Task: estimate the r2SCAN result for AsCsH2Zn2 (#63).
Answer: field gradient Vzz (Cs) -1.99 ×10²¹ V/m², field gradient's asymmetry (Cs) 0.64, quadrupole coupling size (Cs) 0.165 MHz, highest NQR line (Cs) 0.034 MHz, field gradient Vzz (Zn) -2.64 ×10²¹ V/m² and field gradient's asymmetry (Zn) 0.24

Task: estimate the r2SCAN result for CuLaSb (#187).
Answer: interband ε2 (3 eV) 14 and interband ε2 (5 eV) 9.6

Q: What does r2SCAN give for CuPt2W (#123)?
A: The absorption of a small sphere in water (400 to 700 nm) is 10 μm²/μm³ and the absorption of a small sphere in water (700 to 1350 nm) is 3.7 μm²/μm³.

Task: estimate the r2SCAN shifted to the HSE06 gap result for La2O6Tc (#14).
Answer: refractive index at long wavelengths 2.39, electronic permittivity 5.70, refractive index at 589 nm 1.76, birefringence at long wavelengths 0.226, birefringence at 589 nm 0.674 and onset of direct absorption at 1 per μm 1.54 eV

Task: estimate the r2SCAN result for In7La2Mg12 (#147).
Answer: mean Bader basin volume (La) 27.2 Å³, mean Bader basin volume (Mg) 9.1 Å³ and mean Bader basin volume (In) 52.1 Å³

Q: What does r2SCAN give for GdRu4B4 (I41/acd)?
A: The electrons per atom (filled shells, B 2p) is 2.4 and the band centre from the Fermi level (filled shells, B 2p) is -4.18 eV.

Q: What does r2SCAN+rVV10 give for C17H14Cu2I2NP (#2)?
A: The elastic constant (C45) is 0.8 GPa, the elastic constant (C46) is -0.2 GPa and the elastic constant (C56) is -0.1 GPa.

Task: estimate the r2SCAN+rVV10 result for Sr6Ge2ON (Fm-3m).
Answer: colour CIELAB (L*) 60, colour CIELAB (a*) -4, colour CIELAB (b*) -5 and colour CIELAB (C*) 6

Q: What does r2SCAN+U give for Ni2Te3O7(SeO3) (Pnma)?
A: The net magnetic moment is 0.0 μB per atom.

Q: What does r2SCAN give for CGeTaTi (#187)?
A: The plasma frequency is 5.03 eV, the rms Fermi velocity is 4.92 ×10⁵ m/s, the resistivity times mean free path is 11.1 ×10⁻¹⁶ Ω m², the lowest plasma frequency is 3.62 eV, the highest plasma frequency is 5.60 eV and the resistivity times mean free path along best axis is 9.13 ×10⁻¹⁶ Ω m².

Q: What does r2SCAN+U+rVV10 give for Cs2WCl4F2 (C2/m)?
A: The electrons per atom (filled shells, Cs 5p) is 6.0, the band centre from the valence band top (filled shells, Cs 5p) is -7.31 eV, the electrons per atom (filled shells, W 5d) is 3.6, the band centre from the valence band top (filled shells, W 5d) is -3.67 eV, the electrons per atom (filled shells, Cl 3p) is 5.5 and the band centre from the valence band top (filled shells, Cl 3p) is -2.78 eV.

Task: estimate the r2SCAN+rVV10 result for FrH4I3 (C2/m).
Answer: mean electron effective mass 0.86 electron masses